{"formula": "amorphous phase of GeSe2", "case": "one He atom, at one cell's lowest site, centred 3.69 Å from the nearest atom of the undisturbed glass, closest contact He to Se 3.70 Å, at rest", "xc": "r²SCAN+rVV10", "remark": "a learned potential made the glass", "Bader atomic charge Q(He) [e]": -0.01, "displacement of the most displaced atom of the amorphous host [Å]": 0.02, "glass deformation energy E_def [eV]": 0.00}
{"formula": "amorphous phase of MgSiO3", "case": "one He atom, at one cell's bottleneck, in a ring of 2 Mg, 3 Si and 5 O atoms, centred 1.75 Å from the nearest atom of the undisturbed glass, closest contact He to O 2.10 Å, at the transition state", "xc": "r²SCAN+rVV10", "remark": "a learned potential made the glass", "Bader atomic charge Q(He) [e]": -0.05, "displacement of the most displaced atom of the amorphous host [Å]": 0.37, "glass deformation energy E_def [eV]": 0.26}